Calculated properties

Task: estimate the DFT (PBE) result for NbTiO4(100) (P-421m) (4.8 Å film).
Answer: work function 4.35 eV

Q: What does DFT (LDA) give for a bismuth-on-germanium substitution (Bi_Ge) (site 2 of 6) in PbSi5Ge6 (P3m1) (1 in 18)?
A: The density of states within about 0.4 eV of the Fermi level is 0.201 states/eV per atom.

Task: estimate the DFT (PBEsol) result for a neutral Sn vacancy (site 3 of 3) in Sn3Ge5 (P3m1) (32-atom cell, Sn-rich) (remark: doubtful).
Answer: defect formation energy 2.08 eV

Q: What does LAK give for In substituting for Cu (7-fold site) in Cu3Se2 (Cm) (1 in 18)?
A: The density of states within about 0.4 eV of the Fermi level is 0.504 states/eV per atom.

Task: estimate the DFT (PBEsol) result for a neutral palladium vacancy (V_Pd) in delafossite CoPdO2 (R-3m) (28-atom cell, from the pure elements).
Answer: defect formation energy 1.61 eV

Q: What does PBE+D3(BJ) give for Sn3Hf3S6Te5Se (P31m)?
A: The energy of formation is -0.77 eV per atom.

Task: estimate the DFT (PBEsol) result for a neutral N vacancy (site 3 of 3) in Ti2CN (Amm2) (24-atom cell).
Answer: density of states within about 0.4 eV of the Fermi level 0.308 states/eV per atom

Task: estimate the PET-OMat-S (machine-learned potential) result for an aluminum-on-silicon substitution (Al_Si) (next to 4 Ge) in Ge3Si2C (P3m1) (1 in 8).
Answer: substitution energy 0.41 eV